## Sr3Zn2As2Se2 in R-3m
r2SCAN+rVV10 results
bulk elastic modulus: 55 GPa

## orthorhombic Al13Ti7 in Pmmm
r²SCAN results
formation enthalpy: -0.43 eV/atom

## tetragonal AlGa2Cs3Te6 in I-4m2
HSE06 results
computed bandgap energy: 1.37 eV

## monoclinic Tb4As2Se3 in Cm
r2SCAN+rVV10 results
volume per atom: 27.0 Å^3/atom

## hollandite titanium dioxide
r2SCAN+U results
net magnetic moment μ: 0.00 μB/atom

## AlTe in C2/m
r2SCAN+rVV10 results
formation enthalpy: -0.37 eV/atom

## trirutile WCr2O6
HSE06 results
computed bandgap energy: 2.83 eV

## monoclinic PdLa2CaO6 in P21/c, (1 0 0)-oriented surface
r²SCAN results
surface energy per unit area: 1.29 J m⁻²

## Mg3Mo2O9 in Pnma
r²SCAN results
formation enthalpy: -2.54 eV/atom

## trigonal Mo2SeS3 in P3m1, Ta on the Mo site
the study of a defect (r2SCAN+rVV10, against HSE06's band edges) results
defect formation energy (DFE) with E_F at the center of the band gap, under defect-favoring growth conditions: -0.54 eV

## orthorhombic Te6S3O20 in Pmn21
r2SCAN+D4 results
net magnetic moment μ: 0.00 μB/atom

## tetragonal Sc4GeSe3 in I4/mmm
r²SCAN results
formation enthalpy: -1.66 eV/atom